DFT results

| compound | space group | case | theory | remark | work function [eV] |
|---|---|---|---|---|---|
| TiV2Mo | - | (110)-oriented slab, thickness ≈ 9 Å | rev-vdW-DF2 | - | 4.72 |
| CaAu4Ag2 | I4/mmm | (101) surface, 12.8 Å film | DFT-HSE06 | - | 4.49 |
| ZrTiN | Pmn21, #31 | (1 0 0) surface plane, 7.9 Å thick layer | DFT-PBEsol | - | 3.11 |
| CoPdNi4 | P3m1, #156 | (11-20) surface plane, 7.6 Å thick layer | HSEsol | doubtful: the run may have ended in a false, metastable or unconverged electronic or spin state | 4.36 |
| Ba4Rh2AuZn | P-6m2, #187 | (11-20) surface plane, 6.8 Å thick layer | DFT (LDA) | - | 1.81 |
| VTa2NbC4 | R3m | (11-20) surface, 7.7 Å film | HISS | - | 4.01 |
| Hf2In5 | - | (100)-oriented slab, thickness ≈ 10 Å | DFT-r2SCAN | - | 3.83 |
| NiPt | - | (001)-oriented slab, ~8 Å thick, outermost Ni replaced by Fe | DFT-HSE06 | doubtful: the cells may be in different spin or electronic states, so their differences needn't come from the stated change | 5.07 |
| MoCoNi2 | - | (001)-oriented slab, film thickness ca. 8 Å, {0001} surface in the underlying hexagonal setting, Ir substitution at the outermost Co positions | BEEF-vdW | - | 5.41 |
| RuI3 | R-3, #148 | two-dimensional crystal, 2 layers thick | rVV10 | - | 5.45 |
| Nb5Ni | - | (010)-oriented slab, film thickness ~13 Å, {110}-oriented with respect to the parent cubic axes, Ti in place of the outermost Nb | DFT-HSE06 | - | 4.39 |
| CaMgYZn | F-43m, #216 | (1 1 0) surface plane, 7.8 Å thick layer | AM05 | - | 2.39 |
| TaMo8 | I4/mmm, #139 | (1 1 0) surface plane, 13.3 Å thick layer | DFT-PBEsol | - | 4.62 |
| CrB-type ScSi | - | (1 0 0) surface plane, 5.9 Å thick layer | DFT-r2SCAN | - | 4.00 |
| Ca3La2 | R-3m, #166 | (11-20) surface plane, 7.5 Å thick layer | DFT-r2SCAN | - | 2.78 |
| Sc4Pt2CuZn | R-3m, #166 | (11-20) surface plane, 4.6 Å thick layer | DFT-PBEsol | - | 3.56 |
| D019 MoIr3 | - | (0001) surface plane, 4.4 Å thick layer | mBEEF | - | 5.37 |
| Mo4BSi | P4/mcc, #124 | (1 1 0) surface plane, 8.1 Å thick layer | DFT-r2SCAN | - | 4.17 |
| TaW6 | R-3, #148 | (10-10) surface plane, 10.3 Å thick layer | r2SCAN+D3(BJ) | - | 4.57 |
| WSnS3Se | Imm2, #44 | (1 1 0) surface plane, 15.3 Å thick layer | mBEEF | - | 5.80 |
| NbWS2Te2 | - | sheet | r2SCAN+SOC | doubtful | 5.04 |
| Al5S8 | F-43m, #216 | (0 0 1) surface plane, 9.8 Å thick layer | DFT-r2SCAN | - | 6.25 |
| Hf2Mo2C3 | C2/m, #12 | (0 0 1) surface plane, 15.6 Å thick layer | HSE12s | - | 3.92 |
| Sn3GeS4Se4 | - | As substituting for S (site 3 of 4) in a sheet, 1 in 12 | DFT-PBEsol | - | 5.93 |
| NbPd | - | (100)-oriented slab, about 9 Å thick, orientation given in the ordered crystal's axes, with hafnium in place of the outermost niobium | DFT-r2SCAN | - | 4.21 |
| FePd2Ni5 | I4/mmm, #139 | (1 0 0) surface plane, 3.6 Å thick layer | DFT-PBEsol | - | 5.05 |
| Hf2Nb2Zn | I4/mmm | (110) surface, 9.4 Å film | DFT-HSE06 | - | 4.50 |
| Pd2AuCu2 | - | (001)-oriented slab, t_film ≈ 9 Å, surface ∥ parent {110}_tet, Ni replacing the outermost Pd | DFT-HSE06 | doubtful | 4.30 |
| Sc4ZrNi5 | P4/mmm | (110) surface, 8.8 Å film | DFT-PBEsol | - | 3.55 |
| HfPd4Zn5 | P4/mmm | (101) surface, 12.1 Å film | DFT (LDA) | - | 4.25 |
| Zr3TiMo2N6 | C2/m | (110) surface, 8.9 Å film | DFT-HSE06 | - | 2.43 |
| ZrPdSn | P63/mmc | (10-10) surface, 12.1 Å film | DFT-HSE06 | - | 4.80 |